{"compound": "Cu2In2SnSb", "space_group": "No. 115", "system": "under biaxial strain of +4.5% in the (001) plane, other dimensions fixed", "method": "DFT-PBE", "density of electronic states g(E) within roughly 0.2 eV on either side of the Fermi level [states/eV per atom]": 0.363}
{"compound": "CsCl-type LaZn", "space_group": "No. 221", "method": "DFT (r2SCAN)", "density of electronic states g(E) within roughly 0.2 eV on either side of the Fermi level [states/eV per atom]": 1.004, "average vF [10⁵ m/s]": 4.111}
{"compound": "Be2RuPt", "space_group": "P4/mmm", "system": "at 2 GPa", "method": "r2SCAN+rVV10", "density of electronic states g(E) within roughly 0.2 eV on either side of the Fermi level [states/eV per atom]": 0.568, "average vF [10⁵ m/s]": 5.195}
{"compound": "CoCuIn", "space_group": "No. 156", "system": "under biaxial strain of +1% in the (0001) plane, other dimensions fixed", "method": "DFT-PBE", "density of electronic states g(E) within roughly 0.2 eV on either side of the Fermi level [states/eV per atom]": 0.759}
{"compound": "In2Se2HI", "space_group": "No. 25", "method": "PBE+D3(BJ)", "density of electronic states g(E) within roughly 0.2 eV on either side of the Fermi level [states/eV per atom]": 0.521}
{"compound": "ZrTaTi2Si4", "space_group": "No. 47", "method": "DFT (r2SCAN)", "density of electronic states g(E) within roughly 0.2 eV on either side of the Fermi level [states/eV per atom]": 0.507}
{"compound": "PtPdGe2", "space_group": "No. 31", "system": "under 5 GPa", "method": "optB88-vdW", "density of electronic states g(E) within roughly 0.2 eV on either side of the Fermi level [states/eV per atom]": 0.264}
{"compound": "SiC", "space_group": "I-4m2", "system": "+2% biaxial strain in the (001) plane", "method": "DFT (r2SCAN)", "density of electronic states g(E) within roughly 0.2 eV on either side of the Fermi level [states/eV per atom]": 0.240, "direction-averaged in-plane stress σip (positive for tension) [GPa]": 2.673}